Simulation summary

When Bi at the bcc Mo Σ11 (332)[1-10] symmetric tilt boundary (one solute atom per 0.93 nm²) is calculated with RPBE (remark: the same calculation in r2SCAN missed its lab check), the segregation energy from a substitutional site in bulk Mo (negative if bound) (most stable site) is -1.39 eV.